Q: What does DFT-r2SCAN give for C replacing O (C_O) in HfZrO4 (HZO) in Pc, no. 7 (polar orthorhombic phase, Hf and Zr in alternate (001) planes, charge +2, on the O site with 2 Hf at 2.12 to 2.24 Å and 2 Zr at 2.15 to 2.26 Å) (remark: such values missed their lab check, which had only other elements; the frozen core may make Hf's shifts 10 to 20% too large)?
A: The initial-state Hf 4f core-level shift ΔE_B with respect to the perfect crystal for the atom at 2.1 Å from the defect centre is -0.32 eV and the initial-state Hf 4f core-level shift ΔE_B with respect to the perfect crystal for the atom at 3.0 Å from the defect centre is 0.27 eV.

Q: What does DFT-r2SCAN give for a Ta interstitial (Ta_i) in monoclinic hafnium dioxide in P21/c, no. 14 (charge +1) (remark: such values missed their lab check, which had only other elements; the frozen core may make Hf's shifts 10 to 20% too large)?
A: The initial-state ΔE_B(Hf 4f) w.r.t. perfect crystal (one atom at r = 3.3 Å from defect center, higher-valued of 2 site types at this r) is 0.31 eV.